{"formula": "Ca2CdPBi", "sg": "Cmc2_1, no. 36", "case": "-2.25% [100] uniaxial strain", "xc": "evGW@r2SCAN", "computed smallest direct gap [eV]": 0.988}
{"formula": "GdOH", "sg": "R-3m, no. 166", "case": "biaxially strained by +1.5% in the (0001) plane", "xc": "PBEsol+SOC", "computed band gap [eV]": 1.82}
{"formula": "Ba3Nb2TiO9", "sg": "P-3m1", "xc": "PBEsol", "density of states within about 0.4 eV of the Fermi level [states/eV per atom]": 0.226, "shear modulus (Hill average) [GPa]": 103.8, "Young's modulus (Hill average) [GPa]": 261.6, "elastic constant C11 [GPa]": 316.0, "elastic constant C12 [GPa]": 110.1, "elastic constant C13 [GPa]": 117.6}
{"formula": "AgCo5Al6", "sg": "Cmmm, no. 65", "xc": "WC", "density of states within about 0.4 eV of the Fermi level [states/eV per atom]": 0.495, "spin polarisation near the Fermi level [%]": 15.34, "largest spin moment on one atom [μB]": 0.478}